{"formula": "ZrFeCo4", "sg": "F-43m, #216", "xc": "PBEsol+DMFT", "largest screened d-shell local moment in the paramagnetic phase [μB]": 2.637, "largest equal-time local magnetic moment of any d shell [μB]": 2.820}
{"formula": "Ba2MnTeO6", "sg": "Fm-3m", "xc": "PBEsol+DMFT", "remark": "not the ground state", "largest screened d-shell local moment in the paramagnetic phase [μB]": 4.805, "largest equal-time local magnetic moment of any d shell [μB]": 4.825}
{"formula": "V3Ta2NbC6", "sg": "P4mm", "xc": "PBEsol+DMFT", "largest screened d-shell local moment in the paramagnetic phase [μB]": 0.213, "largest equal-time local magnetic moment of any d shell [μB]": 1.777, "quasiparticle mass enhancement factor m*/mb": 1.203}
{"formula": "Ni2AgSn", "sg": "P63/mmc", "xc": "PBEsol+DMFT", "largest screened d-shell local moment in the paramagnetic phase [μB]": 0.085, "largest equal-time local magnetic moment of any d shell [μB]": 0.962, "quasiparticle mass enhancement factor m*/mb": 1.397}